crystal	symmetry	case	method	result
(110) CsCl-type NiAl surface	-	6.1-Å-thick slab	RPBE	electronic density of states near the Fermi level (within about 0.2 eV) 0.481 states/eV per atom
(100) C54 TiSi<sub>2</sub> surface	-	4.8-Å-thick slab	LDA	electronic density of states near the Fermi level (within about 0.2 eV) 0.642 states/eV per atom
Mg<sub>2</sub>CuAg<sub>3</sub>	R-3m	-	EAM (force field)	bulk modulus B<sub>0</sub> 80 GPa
Ag	-	(001) film, about 10 Å thick, with Ti for the outermost Ag	r²SCAN	theoretical energy gap 0.0 eV
(010) Ta<sub>2</sub>WMo<sub>2</sub> surface	Cm	4.5-Å-thick slab	GGA-PBE	average nearest-neighbor distance ⟨d<sub>NN</sub>⟩ 2.596 Å; film thickness measured between the outermost atomic centers 2.283 Å; closest atom–atom distance 2.564 Å
Hf3CN2	P2/m	S substituting for N (site 2 of 3), 1 in 8	r²SCAN	a 5.639 Å; unit-cell parameter b 3.264 Å; unit-cell parameter c 7.987 Å; average bond length at the dopant site (6 nearest neighbors) 2.456 Å; atomic volume change ΔΩ/Ω<sub>0</sub> 3.791 %
KYF<sub>4</sub>	-	(11-20)-oriented film, thickness: approx. 8 Å, indexing: ordered cell, substitution: Cs for outermost K	GGA-PBE	electron affinity χ 1.0 eV
(11-20) SrCeO<sub>3</sub> surface	P3m1	3.9-Å-thick slab	GGA-PBE	electron affinity χ 2.5 eV
Hg2MgSeTe2	I-4m2	(100) surface, 6.9 Å film	GGA-PBE	average nearest-neighbor distance ⟨d<sub>NN</sub>⟩ 2.738 Å; film thickness measured between the outermost atomic centers 5.185 Å; closest atom–atom distance 2.674 Å
La<sub>3</sub>Y<sub>3</sub>Nb<sub>2</sub>O<sub>14</sub>	Pm	-	r²SCAN	directional harmonic mean hole mass ⟨1/m<sub>h</sub>*⟩⁻¹ 1.984 mₑ
Al<sub>3</sub>As<sub>2</sub>P	I-4m2	-	r²SCAN	directional harmonic mean hole mass ⟨1/m<sub>h</sub>*⟩⁻¹ 0.298 mₑ; highest Gamma-point phonon wavenumber of the calculated cell 434.9 1/cm
(010) ZrTiSi<sub>4</sub> surface	Amm2	3.6-Å-thick slab	GGA-PBEsol	average nearest-neighbor distance ⟨d<sub>NN</sub>⟩ 2.436 Å; film thickness measured between the outermost atomic centers 2.749 Å; closest atom–atom distance 2.358 Å
Cu<sub>2</sub>SeBr	R3m	S substituting for Br, 1 out of 7	GGA-PBEsol	electronic density of states near the Fermi level (within about 0.4 eV) 0.561 states/eV per atom
zinc-blende SiGe	F-43m	-	r²SCAN	average volume per atom 21 Å^3/atom
(10-10) Ti<sub>3</sub>Nb<sub>3</sub>Bi<sub>2</sub> surface	R32	10.8-Å-thick slab	GGA-PBEsol	surface energy per unit area 1.6 J/m^2
W<sub>2</sub>MoPtTe<sub>8</sub>	Pm	-	r²SCAN+D3(BJ)	E<sub>form</sub> -0.1 eV/atom